Calculated properties

At the RPBE ΔSCF on r²SCAN+rVV10 geometries level, a surface Ir atom (bonded to 9 Ir, and to Al of the adsorbate; level with the adsorbate-free surface's top heavy atom) beside the adsorbed product of the step AlHMe2 → AlMe2* + H* on bare Ir(111) surface (coverage = 0.98/nm2) (remark: its lab check passed, but had no case like this; the product may have lower forms) shows an Ir 4f7/2 core-level binding energy relative to EF (calibrated against one experimental peak) of 60.31 eV and an Ir 4f7/2 BE shift from the substrate signal of -0.49 eV.